Simulation summary

According to r²SCAN+U, Mn4SiO7 (P63) has a bulk modulus B0 of 129 GPa.

At the DFT-HSE06 level, C7H11NNiO8 (P-1, triclinic) shows a theoretical Eg of 3.8 eV.